thallium copper ruthenium fluoride Tl2Cu3RuF12 in C2/m / r²SCAN+U / mean net atomic charge of Tl from Bader analysis 0.92 e / mean net atomic charge of Cu from Bader analysis 1.46 e / mean net atomic charge of Ru from Bader analysis 2.19 e / mean net atomic charge of F from Bader analysis -0.70 e